First-principles data

## NiAu4Zn3 (P4/mmm)
r²SCAN results
Ni 3d projected DOS at the Fermi level (states/eV per Ni atom): 1.08
Au 5d projected DOS at the Fermi level (states/eV per Au atom): 0.071
Zn 3d projected DOS at the Fermi level (states/eV per Zn atom): 0.006

## La4CoPt (C2/c)
r²SCAN results
L* (CIELAB colour): 77
redness (a*): -1
CIE 1976 b* coordinate: 3
C*: 3

## Ca3Cr2Si4O14 (C2/c)
r2SCAN+U shifted to the HSE06 gap results
static refractive index n(0): 1.75
high-frequency dielectric constant: 3.05
refractive index at 589 nm: 1.77
static electronic birefringence: 0.039
birefringence value (Δn) at λ = 589 nm: 0.043
reciprocal dispersive power: 53

## CaEu2AsCl3 (P4/mmm)
r2SCAN+rVV10 results
σ_abs/V for a small spherical nanoparticle in water at λ = 400–700 nm: 8.7 μm²/μm³
σ_abs/V for a small spherical nanoparticle in water at λ = 700–1350 nm: 4.3 μm²/μm³

## Sc2RuPdC (P4/mmm)
r²SCAN results
Sc-site Vzz: -7.32 ×10²¹ V/m²
Sc-site field-gradient asymmetry parameter: 0.59
Sc NQCC (absolute value): 38.9 MHz
max. NQR freq. (Sc): 8.04 MHz
Ru-site Vzz: -24.2 ×10²¹ V/m²
Ru-site field-gradient asymmetry parameter: 0.00

## Y3CrS6 (Pnnm)
r²SCAN results
average atomic basin volume of yttrium from Bader analysis: 14.1 Å3
average atomic basin volume of chromium from Bader analysis: 10.0 Å3
average atomic basin volume of sulfur from Bader analysis: 24.7 Å3

## Y2Ga3Sn (Pmm2)
r²SCAN results
volume per atom: 22.1 Å3/atom

## Zr6Co2Zn (Immm)
r²SCAN results
zirconium 4d occupation number per atom: 3.1
DOS-weighted average of E − EF over occupied Zr 4d states: -1.81 eV
cobalt 3d occupation number per atom: 7.9
DOS-weighted average of E − EF over occupied Co 3d states: -2.15 eV
zinc 3d occupation number per atom: 9.9
DOS-weighted average of E − EF over occupied Zn 3d states: -7.16 eV